## InGaAl3Sb5 in R3m, No. 160, R3m configuration, 21% heteroatomic pairs
sX-LDA results
theoretical VBM–CBM gap: 0.45 eV